Computed values

Compound; Symmetry; Theory; Bulk modulus K [GPa]
Rb₂Cu₂HfS₄; C222; PBEsol; 35